With DFT-r2SCAN, we obtain for the (10-13) surface of AlVN2 (P63/mmc) a specific surface energy of 2.77 J/m^2.

With DFT-PBEsol, we obtain for the CN2Ta6 (11-22) surface (P-31m, #162) a specific surface energy of 3.40 J/m^2.

Calculations on the Lu5S2Se6 (100) surface (P4332, #212) with DFT-r2SCAN yield a specific surface energy of 0.36 J/m^2.

Calculations on the Ag32AuF40Li7 (010) surface (P2, #3) with DFT-r2SCAN (remark: may be polar) yield a specific surface energy of 0.34 J/m^2.